Relaxed structures from a DFT study of SiH2CH3 adsorbed on Si-terminated NbSi2(10-12) precovered with 16.9 Nb per nm²

They can include metastable forms and reference structures, such as a clean host or a free molecule. Learned potentials proposed many of the starting structures, and made any amorphous part.

A slab (CH5Nb53Si61), relaxed in rev-vdW-DF2 with the first 45 atoms held:
120
Lattice="14.3393 0 0 -4.658 10.7008 0 0 0 27.5" pbc="T T F"
Si 10.837 1.617 6
Si 6.56 2.243 6.037
Si -0.275 5.184 6
Si 9.787 5.81 6.037
Si 2.952 8.751 6
Si -1.325 9.377 6.037
Si 13.782 0.504 6.487
Si 2.67 4.071 6.487
Si 5.897 7.638 6.487
Nb 8.364 0.541 6.881
Si 4.105 1.081 6.863
Nb 11.592 4.108 6.881
Si 7.332 4.648 6.863
Nb 0.479 7.674 6.881
Si 10.559 8.215 6.863
Nb 0.284 2.986 7.313
Nb 3.511 6.553 7.313
Nb 6.738 10.12 7.313
Nb 1.702 0.082 7.744
Nb 4.929 3.648 7.744
Nb 8.156 7.215 7.744
Si 9.119 3.031 7.763
Si -1.993 6.598 7.763
Si 1.234 10.165 7.763
Si 12.238 1.901 8.138
Si 1.126 5.468 8.138
Si 4.353 9.035 8.138
Si 6.803 2.023 8.588
Si 2.526 2.649 8.626
Si 10.03 5.59 8.588
Si 5.753 6.216 8.626
Si -1.082 9.157 8.588
Si 8.981 9.783 8.626
Si 9.748 0.911 9.076
Si -1.364 4.478 9.076
Si 1.863 8.045 9.076
Nb 4.331 0.947 9.47
Si 0.071 1.487 9.451
Nb 7.558 4.514 9.47
Si 3.298 5.054 9.451
Nb 10.785 8.081 9.47
Si 6.525 8.621 9.451
Nb 10.589 3.393 9.901
Nb -0.523 6.96 9.901
Nb 2.704 10.526 9.901
Nb 0.895 4.035 10.343
Nb 12.008 0.466 10.37
Si 5.077 3.426 10.365
Si 8.301 7.005 10.353
Nb 4.126 7.614 10.359
Si -2.811 10.562 10.352
Si 8.196 2.297 10.688
Si 11.421 5.873 10.691
Si 0.305 9.443 10.695
Si 2.782 2.428 11.238
Si 12.861 2.989 11.196
Si 6.003 5.992 11.209
Si 1.754 6.574 11.15
Si 9.234 9.537 11.224
Si 4.96 10.145 11.213
Si 8.972 4.837 11.604
Si -2.175 8.379 11.643
Si 5.694 1.271 11.656
Si 10.311 1.943 12.041
Si -0.79 5.499 12.013
Si 2.444 9.069 12.023
Nb 3.551 4.91 12.133
Nb 6.772 8.478 12.129
Nb 0.332 1.356 12.163
Nb 6.641 3.757 12.406
Nb 3.336 0.153 12.47
Nb 9.798 7.279 12.48
Nb 7.969 0.866 12.814
Nb 11.246 4.406 12.798
Nb 0.112 7.938 12.757
Si 1.103 3.944 12.926
Si 12.121 0.325 12.979
Si 4.218 7.424 12.996
Si 7.058 6.299 13.526
Si -4.016 9.809 13.483
Si 3.406 2.671 13.725
Si 1.916 6.502 13.729
Si 12.879 2.796 13.814
Si 4.977 10.012 13.835
Nb 8.931 4.736 14.242
Nb 5.541 1.29 14.301
Nb -2.173 8.21 14.302
Nb -0.654 5.369 14.545
Nb 10.396 1.845 14.592
Nb 2.5 9.08 14.573
Si -0.117 9.682 14.617
Si 7.639 2.676 14.664
Nb 5.294 4.364 14.731
Si 10.961 6.115 14.741
Nb 8.835 7.846 14.985
Nb 2.412 0.49 15.075
Nb 13.589 0.654 15.062
Nb 5.663 7.868 15.055
Nb 0.7 2.764 15.166
Nb 2.386 4.616 15.267
Nb 6.884 10.05 15.524
Nb 11.569 3.897 15.938
Nb 3.609 6.726 15.879
Nb 0.572 7.516 15.895
Nb 8.231 0.55 16.036
Nb 7.172 5.623 16.212
Nb 3.843 2.348 16.427
Nb 9.054 3.29 16.798
Nb -1.84 6.481 16.771
Nb -1.619 9.119 16.786
Nb 6.307 2.681 16.888
Nb 0.654 10.587 16.852
Nb 9.621 5.978 16.955
Si 2.82 8.949 17.18
H 4.151 10.004 17.425
H 3.729 7.638 17.637
C 2.001 9.308 18.897
H 1.247 10.134 18.989
H 1.522 8.406 19.299
H 2.822 9.632 19.558

A slab (CH5Nb53Si61), relaxed in rev-vdW-DF2 with the first 45 atoms held:
120
Lattice="14.3393 0 0 -4.658 10.7008 0 0 0 27.5" pbc="T T F"
Si 10.837 1.617 6
Si 6.56 2.243 6.037
Si -0.275 5.184 6
Si 9.787 5.81 6.037
Si 2.952 8.751 6
Si -1.325 9.377 6.037
Si 13.782 0.504 6.487
Si 2.67 4.071 6.487
Si 5.897 7.638 6.487
Nb 8.364 0.541 6.881
Si 4.105 1.081 6.863
Nb 11.592 4.108 6.881
Si 7.332 4.648 6.863
Nb 0.479 7.674 6.881
Si 10.559 8.215 6.863
Nb 0.284 2.986 7.313
Nb 3.511 6.553 7.313
Nb 6.738 10.12 7.313
Nb 1.702 0.082 7.744
Nb 4.929 3.648 7.744
Nb 8.156 7.215 7.744
Si 9.119 3.031 7.763
Si -1.993 6.598 7.763
Si 1.234 10.165 7.763
Si 12.238 1.901 8.138
Si 1.126 5.468 8.138
Si 4.353 9.035 8.138
Si 6.803 2.023 8.588
Si 2.526 2.649 8.626
Si 10.03 5.59 8.588
Si 5.753 6.216 8.626
Si -1.082 9.157 8.588
Si 8.981 9.783 8.626
Si 9.748 0.911 9.076
Si -1.364 4.478 9.076
Si 1.863 8.045 9.076
Nb 4.331 0.947 9.47
Si 0.071 1.487 9.451
Nb 7.558 4.514 9.47
Si 3.298 5.054 9.451
Nb 10.785 8.081 9.47
Si 6.525 8.621 9.451
Nb 10.589 3.393 9.901
Nb -0.523 6.96 9.901
Nb 2.704 10.526 9.901
Si -2.815 10.55 10.343
Nb 12.007 0.47 10.357
Si 5.08 3.436 10.353
Nb 0.9 4.044 10.357
Si 8.298 6.998 10.358
Nb 4.122 7.604 10.368
Si 8.205 2.31 10.689
Si 11.422 5.875 10.707
Si 0.302 9.439 10.696
Si 2.775 2.426 11.207
Si 12.854 3.018 11.178
Si 6.009 5.98 11.221
Si 1.733 6.576 11.193
Si 9.223 9.533 11.217
Si 4.972 10.137 11.2
Si 5.715 1.271 11.627
Si 8.972 4.821 11.619
Si -2.188 8.387 11.67
Si 10.332 1.932 12.042
Si -0.773 5.499 12.026
Si 2.431 9.078 12.031
Nb 0.302 1.349 12.088
Nb 3.533 4.917 12.116
Nb 6.764 8.47 12.147
Nb 3.355 0.178 12.412
Nb 6.617 3.732 12.438
Nb 9.797 7.283 12.489
Nb 7.994 0.855 12.79
Nb 11.261 4.386 12.809
Nb 0.098 7.997 12.809
Si 12.15 0.327 12.957
Si 0.997 3.838 12.988
Si 4.228 7.445 12.976
Si 3.785 2.726 13.516
Si 7.082 6.28 13.545
Si -4.096 9.864 13.473
Si 12.994 2.846 13.838
Si 1.779 6.409 13.758
Si 4.978 9.983 13.806
Nb 5.709 1.224 14.295
Nb 8.979 4.741 14.268
Nb -2.217 8.373 14.361
Nb 10.441 1.849 14.582
Nb -0.656 5.444 14.565
Nb 2.512 9.033 14.571
Si 7.747 2.644 14.697
Si 10.999 6.186 14.691
Si -0.187 9.81 14.695
Nb 2.221 0.897 14.855
Nb 5.476 4.369 14.866
Nb 8.851 7.865 14.981
Nb 13.561 0.722 15.119
Nb 2.375 4.316 15.113
Nb 5.67 7.841 15.07
Nb 6.902 9.989 15.446
Nb 3.618 6.491 15.529
Nb 0.405 2.993 15.875
Nb 11.603 3.997 15.945
Nb 0.528 7.618 15.945
Nb 8.288 0.464 15.981
Nb 4.035 2.066 16.294
Nb 7.277 5.603 16.288
Nb -1.864 6.673 16.747
Nb 9.162 3.213 16.808
Nb -1.65 9.514 16.831
Nb 1.118 10.321 16.825
Nb 6.459 2.506 16.946
H 9.079 10.659 16.926
Nb 9.688 5.992 16.951
Si 1.003 0.637 17.094
H 0.143 3.009 18.047
H -3.19 10.144 18.095
C 0.577 2.02 18.379
H -0.216 1.629 19.036
H 1.461 2.283 18.978

A slab (CH5Nb53Si61), relaxed in rev-vdW-DF2 with the first 45 atoms held:
120
Lattice="14.3393 0 0 -4.658 10.7008 0 0 0 27.5" pbc="T T F"
Si 10.837 1.617 6
Si 6.56 2.243 6.037
Si -0.275 5.184 6
Si 9.787 5.81 6.037
Si 2.952 8.751 6
Si -1.325 9.377 6.037
Si 13.782 0.504 6.487
Si 2.67 4.071 6.487
Si 5.897 7.638 6.487
Nb 8.364 0.541 6.881
Si 4.105 1.081 6.863
Nb 11.592 4.108 6.881
Si 7.332 4.648 6.863
Nb 0.479 7.674 6.881
Si 10.559 8.215 6.863
Nb 0.284 2.986 7.313
Nb 3.511 6.553 7.313
Nb 6.738 10.12 7.313
Nb 1.702 0.082 7.744
Nb 4.929 3.648 7.744
Nb 8.156 7.215 7.744
Si 9.119 3.031 7.763
Si -1.993 6.598 7.763
Si 1.234 10.165 7.763
Si 12.238 1.901 8.138
Si 1.126 5.468 8.138
Si 4.353 9.035 8.138
Si 6.803 2.023 8.588
Si 2.526 2.649 8.626
Si 10.03 5.59 8.588
Si 5.753 6.216 8.626
Si -1.082 9.157 8.588
Si 8.981 9.783 8.626
Si 9.748 0.911 9.076
Si -1.364 4.478 9.076
Si 1.863 8.045 9.076
Nb 4.331 0.947 9.47
Si 0.071 1.487 9.451
Nb 7.558 4.514 9.47
Si 3.298 5.054 9.451
Nb 10.785 8.081 9.47
Si 6.525 8.621 9.451
Nb 10.589 3.393 9.901
Nb -0.523 6.96 9.901
Nb 2.704 10.526 9.901
Nb 12.007 0.49 10.322
Si 5.068 3.433 10.347
Nb 4.12 7.603 10.348
Nb 0.892 4.037 10.366
Si 8.29 6.986 10.364
Si -2.797 10.568 10.389
Si 8.2 2.3 10.692
Si 11.419 5.869 10.697
Si 0.317 9.432 10.694
Si 9.221 9.539 11.122
Si 2.755 2.393 11.22
Si 12.84 3.017 11.211
Si 1.746 6.571 11.217
Si 4.996 10.125 11.152
Si 6.003 6.001 11.259
Si 5.768 1.266 11.582
Si -2.162 8.398 11.63
Si 8.921 4.819 11.658
Si 10.327 1.959 12.008
Si -0.804 5.523 12.048
Si 2.445 9.063 12.038
Nb 0.294 1.33 12.156
Nb 3.563 4.91 12.161
Nb 6.788 8.487 12.17
Nb 9.808 7.277 12.436
Nb 3.413 0.18 12.496
Nb 6.587 3.703 12.456
Nb 8.071 0.778 12.777
Nb 11.196 4.455 12.829
Nb 0.114 8.005 12.827
Si 12.076 0.354 12.891
Si 1.034 3.864 12.965
Si 4.352 7.545 12.954
Si 3.892 2.647 13.421
Si 9.785 9.669 13.434
Si 12.823 2.838 13.803
Si 6.653 6.307 13.789
Si 1.744 6.383 13.836
Si 5.256 10.052 13.888
Nb 5.848 1.021 14.171
Nb 8.746 4.841 14.323
Nb -2.324 8.335 14.25
Nb 10.399 1.937 14.559
Nb -0.744 5.412 14.593
Nb 2.562 8.956 14.591
Si 7.776 2.553 14.663
Si -0.274 9.77 14.732
Nb 1.766 0.323 14.759
Si 10.816 6.219 14.753
Nb 5.532 4.012 14.951
Nb 8.589 7.899 14.963
Nb 13.263 0.654 15.132
Nb 2.503 4.248 15.057
Nb 3.93 6.352 15.165
Nb 0.477 2.751 15.301
Nb 5.696 8.192 15.516
Nb 3.865 1.56 15.888
Nb 0.445 7.591 15.929
Nb 8.411 0.386 15.966
Nb 11.449 4.02 15.973
Nb 6.648 10.405 16.356
Nb 6.946 5.728 16.459
Nb -1.968 6.755 16.745
Nb 8.963 3.372 16.764
H 5.057 6.696 16.779
Nb -1.698 9.423 16.836
Nb 1.153 10.207 16.813
Nb 6.272 2.217 16.88
Nb 9.487 6.194 17.034
Si 7.703 8.225 17.356
H 7.376 9.74 18.048
C 8.536 7.652 19.047
H 9.033 6.651 19.167
H 9.25 8.419 19.385
H 7.714 7.583 19.776

A slab (CH5Nb53Si61), relaxed in rev-vdW-DF2 with the first 45 atoms held:
120
Lattice="14.3393 0 0 -4.658 10.7008 0 0 0 27.5" pbc="T T F"
Si 10.837 1.617 6
Si 6.56 2.243 6.037
Si -0.275 5.184 6
Si 9.787 5.81 6.037
Si 2.952 8.751 6
Si -1.325 9.377 6.037
Si 13.782 0.504 6.487
Si 2.67 4.071 6.487
Si 5.897 7.638 6.487
Nb 8.364 0.541 6.881
Si 4.105 1.081 6.863
Nb 11.592 4.108 6.881
Si 7.332 4.648 6.863
Nb 0.479 7.674 6.881
Si 10.559 8.215 6.863
Nb 0.284 2.986 7.313
Nb 3.511 6.553 7.313
Nb 6.738 10.12 7.313
Nb 1.702 0.082 7.744
Nb 4.929 3.648 7.744
Nb 8.156 7.215 7.744
Si 9.119 3.031 7.763
Si -1.993 6.598 7.763
Si 1.234 10.165 7.763
Si 12.238 1.901 8.138
Si 1.126 5.468 8.138
Si 4.353 9.035 8.138
Si 6.803 2.023 8.588
Si 2.526 2.649 8.626
Si 10.03 5.59 8.588
Si 5.753 6.216 8.626
Si -1.082 9.157 8.588
Si 8.981 9.783 8.626
Si 9.748 0.911 9.076
Si -1.364 4.478 9.076
Si 1.863 8.045 9.076
Nb 4.331 0.947 9.47
Si 0.071 1.487 9.451
Nb 7.558 4.514 9.47
Si 3.298 5.054 9.451
Nb 10.785 8.081 9.47
Si 6.525 8.621 9.451
Nb 10.589 3.393 9.901
Nb -0.523 6.96 9.901
Nb 2.704 10.526 9.901
Si -2.814 10.554 10.348
Nb 12.01 0.47 10.357
Si 5.074 3.432 10.352
Nb 0.895 4.042 10.356
Si 8.301 6.999 10.354
Nb 4.123 7.606 10.37
Si 8.204 2.305 10.684
Si 11.416 5.878 10.698
Si 0.311 9.438 10.694
Si 2.776 2.422 11.207
Si 12.854 3.01 11.181
Si 6.002 5.985 11.227
Si 1.739 6.571 11.195
Si 9.228 9.533 11.209
Si 4.971 10.136 11.196
Si 5.714 1.264 11.635
Si 8.961 4.832 11.621
Si -2.182 8.383 11.665
Si 10.324 1.937 12.033
Si -0.794 5.514 12.028
Nb 0.302 1.346 12.118
Nb 3.536 4.908 12.113
Nb 6.77 8.479 12.144
Si 2.441 9.081 12.05
Nb 3.349 0.18 12.442
Nb 6.619 3.733 12.418
Nb 9.79 7.289 12.482
Nb 7.999 0.847 12.786
Nb 11.237 4.404 12.795
Nb 0.108 7.98 12.789
Si 12.144 0.319 12.951
Si 0.998 3.888 12.959
Si 4.237 7.447 12.992
Si 3.767 2.705 13.533
Si 7.11 6.313 13.547
Si -4.034 9.846 13.452
Si 12.912 2.823 13.77
Si 1.774 6.441 13.826
Si 5.001 9.987 13.796
Nb 5.685 1.226 14.295
Nb 8.951 4.738 14.281
Nb -2.203 8.322 14.366
Nb 10.444 1.847 14.573
Nb -0.698 5.429 14.565
Nb 2.537 9.05 14.613
Si 7.749 2.617 14.675
Si 10.975 6.157 14.699
Si -0.138 9.745 14.652
Nb 5.512 4.338 14.816
Nb 2.354 0.746 14.92
Nb 8.887 7.908 15.01
Nb 13.616 0.719 15.052
Nb 2.395 4.311 15.07
Nb 5.705 7.881 15.078
Nb 6.941 10.045 15.431
Nb 0.406 2.926 15.546
Nb 3.694 6.473 15.534
Nb 11.602 3.949 15.939
Nb 8.314 0.463 15.988
Nb 0.485 7.61 16.014
Nb 3.987 2.277 16.308
Nb 7.246 5.642 16.28
Nb 9.155 3.204 16.795
Nb -1.92 6.607 16.778
Nb -1.648 9.399 16.762
Nb 1.075 10.533 16.769
Nb 6.465 2.607 16.935
Nb 9.664 5.983 16.954
Si 2.733 8.262 17.267
H 3.842 7 17.355
H 1.409 7.322 17.685
C 3.189 8.761 19.048
H 4.232 9.111 19.073
H 2.551 9.572 19.433
H 3.087 7.887 19.711
